DFT results

crystal & symmetry & case & functional & largest atomic spin magnetic moment [μB] \\
\hline
trigonal TiCrMo2C2N2 & P3m1 & 1/1 SL & hybrid DFT (HSE06) & 0.640 \\